DFT results

According to TM, Pt2PdTe6 (P-31m) has a calculated VBM–CBM gap of 0.00 eV.